According to transition-state theory on optB88-vdW//r2SCAN+rVV10 (no better than guessing on published processes), the initial uptake of bis(ethylcyclopentadienyl)ruthenium with no inhibitor on Co(0001), with a full layer of H in fcc hollows versus methylated amorphous SiO2 (a model of SiOCH), with 2.8 Si-CH3 and 1.4 OH per nm² (precursor at 10 Pa) (remark: r2SCAN+rVV10 missed its lab check on sticking probabilities; first steps on ideal surfaces, not a film's selectivity; one patch of a glass that a learned potential made; the slab may have a lower form; this approach missed its lab check on selectivity; uptake on H-covered Co may be too high; uptake on SiOCH may be too high) has a log10 of the uptake rate on H-covered Co over that on SiOCH at 250 °C of 1.1 and a log10 of the uptake rate on H-covered Co over that on SiOCH at 350 °C of 0.2.